Calculated properties

Task: estimate the DFT (PBEsol) result for In2Al3GaP3As3 (P1).
Answer: volume per atom 23.2 Å^3/atom

Q: What does vdW-DF-cx give for a (010)-oriented surface of Ti3Nb (#38) (9.5-Å-thick slab)?
A: The density of states within about 0.2 eV of the Fermi energy is 1.449 states/eV per atom.